- rhombohedral LaAlO₃ (R3̄c, rhombohedral), Sr at the La position complexed with Sr at the La position, net charge 0 e: r²SCAN net atomic charge from Bader analysis for one O atom 1.8 Å from the center of the defect -1.59 e, net atomic charge from Bader analysis for one O atom 1.9 Å from the center of the defect -0.89 e, net atomic charge from Bader analysis for one O atom 2.0 Å from the center of the defect -1.57 e, net atomic charge from Bader analysis for one O atom 2.6 Å from the center of the defect -0.83 e, net atomic charge from Bader analysis for one Al atom 2.8 Å from the center of the defect 2.51 e, net atomic charge from Bader analysis for one O atom 3.1 Å from the center of the defect -1.57 e
- OH-terminated α-cristobalite SiO₂(101) bearing 4.9 single Si–OH groups per square nanometer, surface O atom (bonded to Si, and to Mn of the adsorbate; 0.3 Å below the adsorbate-free surface's top heavy atom) beside the adsorbed product of the step O-Mn(EtCp)* + H2S → O-Mn(SH)* + EtCpH (earlier: Mn(EtCp)2 binds at O-H and loses EtCp as EtCpH), θ = 0.61 nm⁻²: r²SCAN on r²SCAN+rVV10 geometries (remark: the product may have lower forms) O Bader charge (ground state) -1.52 e, Q_Bader of O (final state, incl. core-hole charge) -0.85 e